Computed values

At the ωB97M-V/SMD//B3LYP-D4 level, the aqueous reaction in which the HO₂⁻ anion oxidizes the germanium–silicon bond of the SiGe model cluster GeH₃-SiH₃ (3 further explicit waters, etchant at 1 mol/L, multistep oxidation) (remark: this method missed its lab check; ωB97M-V's barriers for Ge and SiGe are far above those from measured etch rates) shows a gas-phase electronic part of the Gibbs energy barrier at 25 °C of -64.2 kJ/mol, a continuum solvation part of the Gibbs energy barrier at 25 °C of 65.0 kJ/mol, a zero-point part of the Gibbs energy barrier at 25 °C of 2.7 kJ/mol, a thermal enthalpy part of the Gibbs energy barrier at 25 °C of 1.8 kJ/mol and an entropic (-TΔS) part of the Gibbs energy barrier at 25 °C of 41.8 kJ/mol.
According to ωB97M-V/SMD//B3LYP-D4, the wet-etch step in which HF and H₃O⁺ in water jointly break the Si-O bond of the SiO₂ cluster model Si(OH)₃-OSiF₃ (3 further explicit waters, etchant at 1 mol/L, its parts already together, associative path) (remark: this method missed its lab check) has a gas-phase electronic part of the Gibbs energy barrier at 25 °C of -0.3 kJ/mol, a continuum solvation part of the Gibbs energy barrier at 25 °C of -26.9 kJ/mol, a zero-point part of the Gibbs energy barrier at 25 °C of 15.8 kJ/mol, a thermal enthalpy part of the Gibbs energy barrier at 25 °C of -2.3 kJ/mol and an entropic (-TΔS) part of the Gibbs energy barrier at 25 °C of 60.5 kJ/mol.
At the ωB97M-V/SMD//B3LYP-D4 level, the aqueous cleavage of the Si-O bond of Si(CH(CH3)2)(OH)2-OSiH3 (a cluster model of a low-k film or a silane's monolayer) by OH⁻ (3 further explicit waters, etchant at 1 mol/L, associative path) (remark: this method missed its lab check) shows a gas-phase electronic part of the Gibbs energy barrier at 25 °C of 52.1 kJ/mol, a continuum solvation part of the Gibbs energy barrier at 25 °C of 3.0 kJ/mol, a zero-point part of the Gibbs energy barrier at 25 °C of -2.0 kJ/mol, a thermal enthalpy part of the Gibbs energy barrier at 25 °C of -2.9 kJ/mol and an entropic (-TΔS) part of the Gibbs energy barrier at 25 °C of 6.8 kJ/mol.
At the ωB97M-V/SMD//B3LYP-D4 level, the aqueous cleavage of the Si-O bond of SiH2(OSiH3)-OSiH3 (a cluster model of hydrogen silsesquioxane) by acid hydrolysis with H3O⁺ (3 further explicit waters, etchant at 1 mol/L, associative path) (remark: this method missed its lab check; probably too high, as the hydronium must stay beside the bond) shows a gas-phase electronic part of the Gibbs energy barrier at 25 °C of -8.4 kJ/mol, a continuum solvation part of the Gibbs energy barrier at 25 °C of 30.2 kJ/mol, a zero-point part of the Gibbs energy barrier at 25 °C of 3.2 kJ/mol, a thermal enthalpy part of the Gibbs energy barrier at 25 °C of -3.6 kJ/mol and an entropic (-TΔS) part of the Gibbs energy barrier at 25 °C of 60.1 kJ/mol.
At the ωB97M-V/SMD//B3LYP-D4 level, the wet-etch reaction in which aqueous HF₂⁻ breaks the Si-Si bond of silicon modeled as a SiH₂(OH)-SiH₃ cluster (3 further explicit waters, etchant at 1 mol/L, associative path) (remark: this method missed its lab check) shows a gas-phase electronic part of the Gibbs energy barrier at 25 °C of -73.5 kJ/mol, a continuum solvation part of the Gibbs energy barrier at 25 °C of 75.3 kJ/mol, a zero-point part of the Gibbs energy barrier at 25 °C of 7.9 kJ/mol, a thermal enthalpy part of the Gibbs energy barrier at 25 °C of -0.6 kJ/mol and an entropic (-TΔS) part of the Gibbs energy barrier at 25 °C of 51.0 kJ/mol.
According to ωB97M-V/SMD//B3LYP-D4, Ge-Ge bond oxidation by aqueous peracetic acid (Ge cluster model GeF₃-GeH₃) (3 further explicit waters, etchant at 1 mol/L, multistep oxidation) (remark: this method missed its lab check; B3LYP-D4 and ωB97M-V disagree, so the saddle may be misplaced; ωB97M-V's barriers for Ge and SiGe are far above those from measured etch rates) has a gas-phase electronic part of the Gibbs energy barrier at 25 °C of 127.6 kJ/mol, a continuum solvation part of the Gibbs energy barrier at 25 °C of -100.2 kJ/mol, a zero-point part of the Gibbs energy barrier at 25 °C of 1.4 kJ/mol, a thermal enthalpy part of the Gibbs energy barrier at 25 °C of 4.0 kJ/mol and an entropic (-TΔS) part of the Gibbs energy barrier at 25 °C of 45.1 kJ/mol.
At the ωB97M-V/SMD//B3LYP-D4 level, the aqueous-phase oxidation of InCl₂(H₂O)-PH₂ (a model cluster for InP) with H₂O₂ at the In-P bond (3 further explicit waters, etchant at 1 mol/L, multistep oxidation) (remark: this method missed its lab check; probably too high, as this functional overestimates saddles with a long O-O bond; the metal has fewer neighbors than in many solids, so may react far more easily than its film; the metal may hold too few waters; ωB97M-V's barriers on metals are below measured ones) shows a gas-phase electronic part of the Gibbs energy barrier at 25 °C of -42.7 kJ/mol, a continuum solvation part of the Gibbs energy barrier at 25 °C of 93.2 kJ/mol, a zero-point part of the Gibbs energy barrier at 25 °C of 0.1 kJ/mol, a thermal enthalpy part of the Gibbs energy barrier at 25 °C of -3.6 kJ/mol and an entropic (-TΔS) part of the Gibbs energy barrier at 25 °C of 63.8 kJ/mol.
At the ωB97M-V/SMD//B3LYP-D4 level, the aqueous cleavage of the Ge-F bond of Ge(OH)3-F by acid hydrolysis with H3O⁺ (3 further explicit waters, etchant at 1 mol/L, associative path) (remark: this method missed its lab check; probably too high, as the hydronium must stay beside the bond) shows a gas-phase electronic part of the Gibbs energy barrier at 25 °C of -23.6 kJ/mol, a continuum solvation part of the Gibbs energy barrier at 25 °C of 28.0 kJ/mol, a zero-point part of the Gibbs energy barrier at 25 °C of 5.7 kJ/mol, a thermal enthalpy part of the Gibbs energy barrier at 25 °C of -7.7 kJ/mol and an entropic (-TΔS) part of the Gibbs energy barrier at 25 °C of 67.6 kJ/mol.
At the ωB97M-V/SMD//B3LYP-D4 level, NH₃-assisted hydrolysis of the Si–O bond in Si(OSiH₃)₂(CH₃)-OSiH₃ (a low-k organosilicate cluster model) in aqueous solution (3 further explicit waters, etchant at 1 mol/L, associative path) (remark: this method missed its lab check) shows a gas-phase electronic part of the Gibbs energy barrier at 25 °C of -23.5 kJ/mol, a continuum solvation part of the Gibbs energy barrier at 25 °C of 16.7 kJ/mol, a zero-point part of the Gibbs energy barrier at 25 °C of 16.6 kJ/mol, a thermal enthalpy part of the Gibbs energy barrier at 25 °C of -5.9 kJ/mol and an entropic (-TΔS) part of the Gibbs energy barrier at 25 °C of 71.1 kJ/mol.
According to ωB97M-V/SMD//B3LYP-D4, the aqueous cleavage of the Sn-O bond of Sn(OH)3-OZn(OH)(H2O)2 (a cluster model of an oxide of In, Ga, Zn or Sn, such as IGZO or ITO) by HF with H3O⁺ (3 further explicit waters, etchant at 1 mol/L, its parts already together, a path on which the metal first binds the new group) (remark: this method missed its lab check; the metal has fewer neighbors than in many solids, so may react far more easily than its film; the metal may hold too few waters; ωB97M-V's barriers on metals are below measured ones; forms with a further bridge, which can be much lower, were left out) has a gas-phase electronic part of the Gibbs energy barrier at 25 °C of 90.8 kJ/mol, a continuum solvation part of the Gibbs energy barrier at 25 °C of -46.0 kJ/mol, a zero-point part of the Gibbs energy barrier at 25 °C of -9.4 kJ/mol, a thermal enthalpy part of the Gibbs energy barrier at 25 °C of -4.4 kJ/mol and an entropic (-TΔS) part of the Gibbs energy barrier at 25 °C of 9.2 kJ/mol.
According to ωB97M-V/SMD//B3LYP-D4, the aqueous Si(OH)₃-CH₂SiH₃ + HF₂⁻ reaction (Si-C bond broken, SiC or SiCO cluster model) (4 further explicit waters, etchant at 1 mol/L, associative path) (remark: this method missed its lab check) has a gas-phase electronic part of the Gibbs energy barrier at 25 °C of -7.8 kJ/mol, a continuum solvation part of the Gibbs energy barrier at 25 °C of 95.5 kJ/mol, a zero-point part of the Gibbs energy barrier at 25 °C of 1.4 kJ/mol, a thermal enthalpy part of the Gibbs energy barrier at 25 °C of -1.5 kJ/mol and an entropic (-TΔS) part of the Gibbs energy barrier at 25 °C of 55.3 kJ/mol.
According to ωB97M-V/SMD//B3LYP-D4, the aqueous cleavage of the Si-N bond of Si(NHSiH3)2F-NHSiH3 (a cluster model of silicon nitride) by HO2⁻ (keeping its O-O bond) (3 further explicit waters, etchant at 1 mol/L, associative path) (remark: this method missed its lab check; ωB97M-V's Si-N barriers are far below those from measured etch rates) has a gas-phase electronic part of the Gibbs energy barrier at 25 °C of 119.6 kJ/mol, a continuum solvation part of the Gibbs energy barrier at 25 °C of -60.0 kJ/mol, a zero-point part of the Gibbs energy barrier at 25 °C of -12.2 kJ/mol, a thermal enthalpy part of the Gibbs energy barrier at 25 °C of 3.8 kJ/mol and an entropic (-TΔS) part of the Gibbs energy barrier at 25 °C of -11.3 kJ/mol.
According to ωB97M-V/SMD//B3LYP-D4, the aqueous-phase oxidation of Si(GeH₃)(OH)₂-GeH₃ (a model cluster for SiGe) with H₂O₂ at the Si-Ge bond (3 further explicit waters, etchant at 1 mol/L, multistep oxidation) (remark: this method missed its lab check; ωB97M-V's barriers for Ge and SiGe are far above those from measured etch rates) has a gas-phase electronic part of the Gibbs energy barrier at 25 °C of -19.8 kJ/mol, a continuum solvation part of the Gibbs energy barrier at 25 °C of 55.1 kJ/mol, a zero-point part of the Gibbs energy barrier at 25 °C of 4.5 kJ/mol, a thermal enthalpy part of the Gibbs energy barrier at 25 °C of -4.6 kJ/mol and an entropic (-TΔS) part of the Gibbs energy barrier at 25 °C of 64.1 kJ/mol.
According to ωB97M-V/SMD//B3LYP-D4, the Ge–H oxidation reaction between the germanium model cluster GeH(GeH₃)₂-H and H₂O₂ in water (4 further explicit waters, etchant at 1 mol/L, one-step oxidation) (remark: this method missed its lab check; B3LYP-D4 and ωB97M-V disagree, so the saddle may be misplaced; probably too high, as this functional overestimates saddles with a long O-O bond; ωB97M-V's barriers for Ge and SiGe are far above those from measured etch rates) has a gas-phase electronic part of the Gibbs energy barrier at 25 °C of 114.9 kJ/mol, a continuum solvation part of the Gibbs energy barrier at 25 °C of 2.4 kJ/mol, a zero-point part of the Gibbs energy barrier at 25 °C of -7.2 kJ/mol, a thermal enthalpy part of the Gibbs energy barrier at 25 °C of 3.1 kJ/mol and an entropic (-TΔS) part of the Gibbs energy barrier at 25 °C of 44.7 kJ/mol.
At the ωB97M-V/SMD//B3LYP-D4 level, the wet-etch step in which HF and H₃O⁺ in water jointly break the Si-O bond of the SiO₂ cluster model Si(OH)₃-OSi(OH)F₂ (3 further explicit waters, etchant at 1 mol/L, its parts already together, associative path) (remark: this method missed its lab check) shows a gas-phase electronic part of the Gibbs energy barrier at 25 °C of -37.8 kJ/mol, a continuum solvation part of the Gibbs energy barrier at 25 °C of 14.4 kJ/mol, a zero-point part of the Gibbs energy barrier at 25 °C of 19.0 kJ/mol, a thermal enthalpy part of the Gibbs energy barrier at 25 °C of -5.6 kJ/mol and an entropic (-TΔS) part of the Gibbs energy barrier at 25 °C of 68.7 kJ/mol.
At the ωB97M-V/SMD//B3LYP-D4 level, the aqueous cleavage of the Si-Ge bond of SiH2F-GeH3 (a cluster model of SiGe) by HF2⁻ (3 further explicit waters, etchant at 1 mol/L, associative path) (remark: this method missed its lab check; ωB97M-V's barriers for Ge and SiGe are far above those from measured etch rates) shows a gas-phase electronic part of the Gibbs energy barrier at 25 °C of -61.9 kJ/mol, a continuum solvation part of the Gibbs energy barrier at 25 °C of 55.4 kJ/mol, a zero-point part of the Gibbs energy barrier at 25 °C of 4.8 kJ/mol, a thermal enthalpy part of the Gibbs energy barrier at 25 °C of 3.0 kJ/mol and an entropic (-TΔS) part of the Gibbs energy barrier at 25 °C of 43.8 kJ/mol.
At the ωB97M-V/SMD//B3LYP-D4 level, the aqueous cleavage of the Si-Si bond of SiH2(OH)-SiH2SiH3 (a cluster model of silicon) by HF2⁻ (3 further explicit waters, etchant at 1 mol/L, associative path) (remark: this method missed its lab check) shows a gas-phase electronic part of the Gibbs energy barrier at 25 °C of -98.1 kJ/mol, a continuum solvation part of the Gibbs energy barrier at 25 °C of 89.9 kJ/mol, a zero-point part of the Gibbs energy barrier at 25 °C of 8.7 kJ/mol, a thermal enthalpy part of the Gibbs energy barrier at 25 °C of -0.3 kJ/mol and an entropic (-TΔS) part of the Gibbs energy barrier at 25 °C of 53.0 kJ/mol.
According to ωB97M-V/SMD//B3LYP-D4, the Si–N bond-breaking reaction between HF and Si(NH₂)₃-NHSi(NH₂)₃ (silicon nitride in the cluster approximation) under aqueous conditions (3 further explicit waters, etchant at 1 mol/L, associative path) (remark: this method missed its lab check; probably overstates the barrier, as another protonated group would leave first; ωB97M-V's Si-N barriers are far below those from measured etch rates) has a gas-phase electronic part of the Gibbs energy barrier at 25 °C of 57.7 kJ/mol, a continuum solvation part of the Gibbs energy barrier at 25 °C of 10.1 kJ/mol, a zero-point part of the Gibbs energy barrier at 25 °C of -13.9 kJ/mol, a thermal enthalpy part of the Gibbs energy barrier at 25 °C of -0.1 kJ/mol and an entropic (-TΔS) part of the Gibbs energy barrier at 25 °C of -0.3 kJ/mol.
At the ωB97M-V/SMD//B3LYP-D4 level, the aqueous cleavage of the Al-N bond of [Al(OH)3-NH2]⁻ (a cluster model of AlN in an alkali) by HF with H3O⁺ (3 further explicit waters, etchant at 1 mol/L, its parts already together, a path on which the metal first binds the new group) (remark: this method missed its lab check; the metal has fewer neighbors than in many solids, so may react far more easily than its film; the metal may hold too few waters; ωB97M-V's barriers on metals are below measured ones) shows a gas-phase electronic part of the Gibbs energy barrier at 25 °C of 8.3 kJ/mol, a continuum solvation part of the Gibbs energy barrier at 25 °C of 35.8 kJ/mol, a zero-point part of the Gibbs energy barrier at 25 °C of -11.3 kJ/mol, a thermal enthalpy part of the Gibbs energy barrier at 25 °C of 2.0 kJ/mol and an entropic (-TΔS) part of the Gibbs energy barrier at 25 °C of -6.8 kJ/mol.
At the ωB97M-V/SMD//B3LYP-D4 level, Ti-O bond breaking by H₂PO₄⁻(aq) in TiO₂ modeled as a Ti(OH)₃-OTi(OH)₃ cluster (3 further explicit waters, etchant at 1 mol/L, a path on which the metal first binds the new group) (remark: this method missed its lab check; the metal has fewer neighbors than in many solids, so may react far more easily than its film; the metal may hold too few waters; ωB97M-V's barriers on metals are below measured ones; forms with a further bridge, which can be much lower, were left out) shows a gas-phase electronic part of the Gibbs energy barrier at 25 °C of 130.5 kJ/mol, a continuum solvation part of the Gibbs energy barrier at 25 °C of -61.6 kJ/mol, a zero-point part of the Gibbs energy barrier at 25 °C of -11.6 kJ/mol, a thermal enthalpy part of the Gibbs energy barrier at 25 °C of -4.3 kJ/mol and an entropic (-TΔS) part of the Gibbs energy barrier at 25 °C of 7.3 kJ/mol.
According to ωB97M-V/SMD//B3LYP-D4, HF-induced splitting of GeCl₃-OGeH₃ (GeO₂ model cluster) at its Ge–O bond under aqueous conditions (3 further explicit waters, etchant at 1 mol/L, associative path) (remark: this method missed its lab check) has a gas-phase electronic part of the Gibbs energy barrier at 25 °C of 31.6 kJ/mol, a continuum solvation part of the Gibbs energy barrier at 25 °C of -54.2 kJ/mol, a zero-point part of the Gibbs energy barrier at 25 °C of 7.5 kJ/mol, a thermal enthalpy part of the Gibbs energy barrier at 25 °C of -2.4 kJ/mol and an entropic (-TΔS) part of the Gibbs energy barrier at 25 °C of 60.4 kJ/mol.
At the ωB97M-V/SMD//B3LYP-D4 level, the aqueous cleavage of the Si-F bond of Si(OSiH3)3-F (a cluster model of fluorinated SiO2) by acid hydrolysis with H3O⁺ (3 further explicit waters, etchant at 1 mol/L, associative path) (remark: this method missed its lab check; probably too high, as the hydronium must stay beside the bond) shows a gas-phase electronic part of the Gibbs energy barrier at 25 °C of 31.1 kJ/mol, a continuum solvation part of the Gibbs energy barrier at 25 °C of 10.0 kJ/mol, a zero-point part of the Gibbs energy barrier at 25 °C of 3.1 kJ/mol, a thermal enthalpy part of the Gibbs energy barrier at 25 °C of -5.7 kJ/mol and an entropic (-TΔS) part of the Gibbs energy barrier at 25 °C of 70.1 kJ/mol.
At the ωB97M-V/SMD//B3LYP-D4 level, the aqueous cleavage of the Si-F bond of Si(OSiH3)3-F (a cluster model of fluorinated SiO2) by water (helped by F⁻) (3 further explicit waters, etchant at 1 mol/L, associative path) (remark: this method missed its lab check) shows a gas-phase electronic part of the Gibbs energy barrier at 25 °C of 65.7 kJ/mol, a continuum solvation part of the Gibbs energy barrier at 25 °C of -6.7 kJ/mol, a zero-point part of the Gibbs energy barrier at 25 °C of -5.8 kJ/mol, a thermal enthalpy part of the Gibbs energy barrier at 25 °C of -2.3 kJ/mol and an entropic (-TΔS) part of the Gibbs energy barrier at 25 °C of 3.6 kJ/mol.
According to ωB97M-V/SMD//B3LYP-D4, the aqueous oxidation of the Si-Si bond of SiH2(OH)-SiH2PH2 (a cluster model of phosphorus-doped silicon) by H2O2 (3 further explicit waters, etchant at 1 mol/L, multistep oxidation) (remark: this method missed its lab check) has a gas-phase electronic part of the Gibbs energy barrier at 25 °C of 6.3 kJ/mol, a continuum solvation part of the Gibbs energy barrier at 25 °C of 31.8 kJ/mol, a zero-point part of the Gibbs energy barrier at 25 °C of 1.9 kJ/mol, a thermal enthalpy part of the Gibbs energy barrier at 25 °C of -0.7 kJ/mol and an entropic (-TΔS) part of the Gibbs energy barrier at 25 °C of 52.9 kJ/mol.
At the ωB97M-V/SMD//B3LYP-D4 level, the aqueous cleavage of the Si-Si bond of SiH-Si across the dimer of a nine-atom cage cut from Si(100) and capped with H (a cluster model of silicon) by F⁻ (3 further explicit waters, etchant at 1 mol/L, associative path) (remark: this method missed its lab check) shows a gas-phase electronic part of the Gibbs energy barrier at 25 °C of -78.2 kJ/mol, a continuum solvation part of the Gibbs energy barrier at 25 °C of 104.4 kJ/mol, a zero-point part of the Gibbs energy barrier at 25 °C of -3.2 kJ/mol, a thermal enthalpy part of the Gibbs energy barrier at 25 °C of -2.2 kJ/mol and an entropic (-TΔS) part of the Gibbs energy barrier at 25 °C of 61.9 kJ/mol.
According to ωB97M-V/SMD//B3LYP-D4, the Sn–O bond-breaking reaction of HF with the Sn(OH)₃-OSn(OH)₂CH₃ cluster (Sn-oxo photoresist model) in water (3 further explicit waters, etchant at 1 mol/L, a path on which the metal first binds the new group) (remark: this method missed its lab check; rough, as its top isn't a saddle; the metal has fewer neighbors than in many solids, so may react far more easily than its film; the metal may hold too few waters; ωB97M-V's barriers on metals are below measured ones; forms with a further bridge, which can be much lower, were left out) has a gas-phase electronic part of the Gibbs energy barrier at 25 °C of -3.7 kJ/mol, a continuum solvation part of the Gibbs energy barrier at 25 °C of 51.5 kJ/mol, a zero-point part of the Gibbs energy barrier at 25 °C of -5.1 kJ/mol, a thermal enthalpy part of the Gibbs energy barrier at 25 °C of 2.3 kJ/mol and an entropic (-TΔS) part of the Gibbs energy barrier at 25 °C of -6.8 kJ/mol.
According to ωB97M-V/SMD//B3LYP-D4, the aqueous cleavage of the Si-O bond of SiH-O at a corner of the cage Si4O6, whose other corners bear H (a cluster model of hydrogen silsesquioxane) by OH⁻ (3 further explicit waters, etchant at 1 mol/L, associative path) (remark: this method missed its lab check; rough, as its top isn't a saddle) has a gas-phase electronic part of the Gibbs energy barrier at 25 °C of -31.7 kJ/mol, a continuum solvation part of the Gibbs energy barrier at 25 °C of 10.1 kJ/mol, a zero-point part of the Gibbs energy barrier at 25 °C of 8.3 kJ/mol, a thermal enthalpy part of the Gibbs energy barrier at 25 °C of -1.5 kJ/mol and an entropic (-TΔS) part of the Gibbs energy barrier at 25 °C of 58.2 kJ/mol.
According to ωB97M-V/SMD//B3LYP-D4, the aqueous cleavage of the Ge-O bond of GeF3-OSiH3 (a cluster model of SiGe's oxide) by water (3 further explicit waters, in pure water, associative path) (remark: this method missed its lab check) has a gas-phase electronic part of the Gibbs energy barrier at 25 °C of -18.1 kJ/mol, a continuum solvation part of the Gibbs energy barrier at 25 °C of 66.8 kJ/mol, a zero-point part of the Gibbs energy barrier at 25 °C of -1.2 kJ/mol, a thermal enthalpy part of the Gibbs energy barrier at 25 °C of -1.0 kJ/mol and an entropic (-TΔS) part of the Gibbs energy barrier at 25 °C of 1.3 kJ/mol.
According to ωB97M-V/SMD//B3LYP-D4, aqueous-phase Si–N bond cleavage by H2O in the silicon nitride model cluster SiF₃-NHSiH₃ (3 further explicit waters, in pure water, associative path) (remark: this method missed its lab check; ωB97M-V's Si-N barriers are far below those from measured etch rates) has a gas-phase electronic part of the Gibbs energy barrier at 25 °C of -24.6 kJ/mol, a continuum solvation part of the Gibbs energy barrier at 25 °C of 0.1 kJ/mol, a zero-point part of the Gibbs energy barrier at 25 °C of 7.1 kJ/mol, a thermal enthalpy part of the Gibbs energy barrier at 25 °C of 1.0 kJ/mol and an entropic (-TΔS) part of the Gibbs energy barrier at 25 °C of 41.7 kJ/mol.
According to ωB97M-V/SMD//B3LYP-D4, the aqueous cleavage of the Si-H bond of Si(SiH3)3-H (a cluster model of silicon) by HO2⁻ (keeping its O-O bond) (3 further explicit waters, etchant at 1 mol/L, associative path) (remark: this method missed its lab check) has a gas-phase electronic part of the Gibbs energy barrier at 25 °C of -41.5 kJ/mol, a continuum solvation part of the Gibbs energy barrier at 25 °C of 78.2 kJ/mol, a zero-point part of the Gibbs energy barrier at 25 °C of -4.6 kJ/mol, a thermal enthalpy part of the Gibbs energy barrier at 25 °C of 0.2 kJ/mol and an entropic (-TΔS) part of the Gibbs energy barrier at 25 °C of 51.6 kJ/mol.
At the ωB97M-V/SMD//B3LYP-D4 level, the aqueous cleavage of the Si-N bond of Si(OPO(OH)2)(OH)2-NHSiH3 (a cluster model of nitride in phosphoric acid) by HF with H3O⁺ (3 further explicit waters, etchant at 1 mol/L, its parts already together, associative path) (remark: this method missed its lab check; ωB97M-V's Si-N barriers are far below those from measured etch rates) shows a gas-phase electronic part of the Gibbs energy barrier at 25 °C of 39.5 kJ/mol, a continuum solvation part of the Gibbs energy barrier at 25 °C of -15.9 kJ/mol, a zero-point part of the Gibbs energy barrier at 25 °C of -7.1 kJ/mol, a thermal enthalpy part of the Gibbs energy barrier at 25 °C of 0.5 kJ/mol and an entropic (-TΔS) part of the Gibbs energy barrier at 25 °C of -1.2 kJ/mol.
According to ωB97M-V/SMD//B3LYP-D4, Si-Si bond oxidation by HOCl in water (silicon cluster model Si(OH)₃-SiH₃) (3 further explicit waters, etchant at 1 mol/L, one-step oxidation) (remark: this method missed its lab check) has a gas-phase electronic part of the Gibbs energy barrier at 25 °C of 20.2 kJ/mol, a continuum solvation part of the Gibbs energy barrier at 25 °C of 0.6 kJ/mol, a zero-point part of the Gibbs energy barrier at 25 °C of 0.2 kJ/mol, a thermal enthalpy part of the Gibbs energy barrier at 25 °C of -2.3 kJ/mol and an entropic (-TΔS) part of the Gibbs energy barrier at 25 °C of 56.8 kJ/mol.